First-principles data

P-421m AgYTe2(100) on Fm-3m RbBr(100), fit 2 / r2SCAN+rVV10 / work of separation per unit area 0.138 J/m² / shortest nearest-neighbour distance across the interface 3.81 Å / interface dipole potential 0.168 eV
hexagonal BN (0001) covered by rhombohedral GeTe (11-20) / r2SCAN+rVV10 / work of separation per unit area 0.285 J/m² / shortest nearest-neighbour distance across the interface 3.52 Å / interface dipole potential 0.208 eV
orthorhombic SrZnO2 (100) covered by monoclinic Mg3P2O8 (011) / r2SCAN+rVV10 / work of separation per unit area 1.24 J/m² / shortest nearest-neighbour distance across the interface 1.95 Å / interface dipole potential 2.05 eV
InSe (0001) [P6_3/mmc] covered by cubic Cr (100) / r2SCAN+rVV10 (remark: this method failed a lab check: work of separation) / work of separation per unit area 1.23 J/m²
Pm-3m CsPbBr3(110) on Pmc21 ScAlN2(110) [wurtzite (10-10)], fit 2 / r2SCAN+rVV10 / work of separation per unit area 0.969 J/m² / shortest nearest-neighbour distance across the interface 2.39 Å / interface dipole potential 1.62 eV
Pbam Ru5Si3(100) on Cm B4C(010) / r2SCAN+rVV10 (remark: this method failed a lab check: work of separation) / work of separation per unit area 4.61 J/m²
Cr(110) on LaPO4(001) (monazite structure) / r2SCAN+rVV10 (remark: this method failed a lab check: a work of adhesion's change between two substrates) / interface separation energy 1.25 J/m² / interfacial work of adhesion (bounded above by 2γ of the metal) 1.25 J/m² / Young–Dupré contact angle 127 deg
Ta-terminated Ta2N (0001) with an Au (111) overlayer / r2SCAN+rVV10 / interface separation energy 4.00 J/m² / interfacial work of adhesion (bounded above by 2γ of the metal) 2.45 J/m² / Young–Dupré contact angle 0 deg / interface distance d_int 2.10 Å
trigonal SrMg2As2 (0001) covered by rhombohedral Bi (0001) / r2SCAN+rVV10 (remark: this method failed a lab check: work of separation) / work of separation per unit area 0.458 J/m²
hexagonal ZnO (0001)A covered by cubic Si (111), coincidence cell 2 / r2SCAN+rVV10 / work of separation per unit area 2.70 J/m² / shortest nearest-neighbour distance across the interface 1.61 Å / interface dipole potential -1.13 eV
cubic SrS (100) covered by cubic NbRuSb (110), coincidence cell 2 / r2SCAN+rVV10 / work of separation per unit area 0.970 J/m² / shortest nearest-neighbour distance across the interface 2.58 Å / interface dipole potential 1.52 eV
I41/amd Sn(100) on P63/mmc ZrNi3(10-11) / r2SCAN+rVV10 / work of separation per unit area 3.35 J/m² / shortest nearest-neighbour distance across the interface 2.47 Å / ΔΦ (Sn relative to ZrNi3) -0.501 eV